Sr3ScIn12 (P4/mmm), neutral Sr vacancy (site 2 of 2), 32-atom cell, from the pure elements by DFT (PBEsol) => formation energy 2.09 eV
cesium cadmium bromide CsCdBr3 (No. 194), neutral interstitial Cd, relative to the pure elements, supercell of 30 atoms by r²SCAN+D3(BJ) (remark: doubtful: it includes the strain energy of another functional's geometry) => formation energy 1.69 eV
Mg2ScSbO6 (No. 146), neutral vacancy on the Sc sublattice, relative to the pure elements, supercell of 40 atoms by r²SCAN+rVV10 => formation energy 14.58 eV
La3YNi8 intermetallic (No. 8), neutral vacancy on the Ni sublattice (site 1 of 4), relative to the pure elements, supercell of 36 atoms by DFT (PBEsol) => formation energy 1.89 eV